BaCu$_{2}$SnTe$_{4}$ (Ama2, orthorhombic), temperature: 300, bands: hse06, carriers: holes, doping: 19; strained cells' stresses (r²SCAN+rVV10); longitudinal elastic modulus (AMSET input) 59 GPa
PaCoGe (Pnma, orthorhombic); strained cells' stresses (r²SCAN); longitudinal elastic modulus (AMSET input) 197 GPa
Te$_{4}$S (P3$_{2}$21, trigonal), temperature: 300, bands: hse06, carriers: electrons, doping: 19; strained cells' stresses (r²SCAN+rVV10); longitudinal elastic modulus (AMSET input) 40 GPa
Cu$_{2}$SiTe$_{2}$Se (Cmc2$_{1}$, orthorhombic); strained cells' stresses (r²SCAN); longitudinal elastic modulus (AMSET input) 99 GPa
SrGe$_{2}$As$_{2}$ (P4$_{2}$mc, tetragonal), temperature: 300, bands: hse06, carriers: holes, doping: 19; strained cells' stresses (r²SCAN); longitudinal elastic modulus (AMSET input) 89 GPa
YBiTe3 (Fddd), temperature: 600, bands: hse06, carriers: holes, doping: 19; strained cells' stresses (r²SCAN); longitudinal elastic modulus (AMSET input) 52 GPa
CdZnSb$_{3}$As (P2$_{1}$/c, monoclinic); strained cells' stresses (r²SCAN); longitudinal elastic modulus (AMSET input) 72 GPa
YScTe$_{2}$Se$_{2}$ (P$\bar{1}$, triclinic), temperature: 600, bands: hse06, carriers: electrons, doping: 19; strained cells' stresses (r²SCAN); longitudinal elastic modulus (AMSET input) 77 GPa